Simulation summary

| Crystal | Symmetry | Method | Cell volume per atom [Å³/atom] |
|---|---|---|---|
| Fe<sub>4</sub>PS<sub>3</sub> | P4mm, #99 | DFT (r2SCAN) | 19.3 |